formula & symmetry & theory & result \\
\hline
Ag1 Ga5 Mg4 & P4/mmm & DFT (r2SCAN) & interband ε2 (0.5 eV) 99; interband ε2 (0.75 eV) 65; interband ε2 (1 eV) 31; interband ε2 (1.25 eV) 31; interband ε2 (1.5 eV) 18; interband ε2 (2 eV) 14 \\
As1 F4 Na1 & P2_1/c & r2SCAN+rVV10 & theoretical least direct gap 5.68 eV \\
AgUVO6 & P21/c & DFT (r2SCAN) & electrons per atom (filled shells, V 3d) 2.9; band centre from the valence band top (filled shells, V 3d) -3.88 eV; electrons per atom (filled shells, O 2p) 4.6; band centre from the valence band top (filled shells, O 2p) -2.92 eV \\
Cr1 Li1 O4 Tl1 & P6_3 & r2SCAN shifted to the HSE06 gap & refractive index at 589 nm (across c) 2.15; refractive index at 589 nm (along c) 2.17 \\
Ba1 Be1 H4 & P4_2/nmc & DFT (r2SCAN) & energy above hull 6 meV/atom; cohesive energy 3.05 eV/atom; density 3.24 g/cm³ \\
SrCr5S8 & Cm & DFT (r2SCAN) & resistivity times mean free path along worst axis 375 ×10⁻¹⁶ Ω m²; spin polarisation of current 99 % \\
W3MoTe2Se4S2 & P3m1 & r2SCAN+rVV10 & electrons per atom (filled shells, Te 5p) 4.1; band centre from the valence band top (filled shells, Te 5p) -3.47 eV; electrons per atom (filled shells, Se 4p) 4.2; band centre from the valence band top (filled shells, Se 4p) -3.98 eV; electrons per atom (filled shells, S 3p) 4.3; band centre from the valence band top (filled shells, S 3p) -4.72 eV \\
Ca1 Pt1 Zn2 & Cmcm & DFT (r2SCAN) & quadrupole coupling size (Zn) 8.05 MHz; highest NQR line (Zn) 2.27 MHz \\
In2 Mg1 Se4 & P-1 & r2SCAN+rVV10 & energy above hull 0.0 meV/atom; cohesive energy 3.48 eV/atom; density 4.96 g/cm³ \\
Pt1 Si2 Y1 & Immm & DFT (r2SCAN) & electrons per atom (filled shells, Y 4d) 2.2; band centre from the Fermi level (filled shells, Y 4d) -3.12 eV; electrons per atom (filled shells, Pt 5d) 8.9; band centre from the Fermi level (filled shells, Pt 5d) -4.77 eV; electrons per atom (filled shells, Si 3p) 2.9; band centre from the Fermi level (filled shells, Si 3p) -3.85 eV \\
SrPd2InGa & P4/nmm & DFT (r2SCAN) & interband ε2 (0.5 eV) 87; interband ε2 (0.75 eV) 53; interband ε2 (1 eV) 31; interband ε2 (1.25 eV) 23; interband ε2 (1.5 eV) 19; interband ε2 (2 eV) 8.9 \\
Gd3 Li4 Pb4 & Immm & DFT (r2SCAN) & states at the Fermi level per eV per atom of its element (Gd 5d) 0.34; states at the Fermi level per eV per atom of its element (Gd 4f) 0.032; states at the Fermi level per eV per atom of its element (Pb 6s) 0.012; states at the Fermi level per eV per atom of its element (Pb 6p) 0.29 \\